Simulation summary

We ran r²SCAN on Mn substituting for Rh at the Σ5 (310)[001] symmetric tilt grain boundary in RhAl with the CsCl structure (one solute atom per 0.84 nm²) (remark: not checked against measurements) and found that its energy of the solute at its most stable segregation site minus that on a substitutional site in bulk RhAl is -0.81 eV.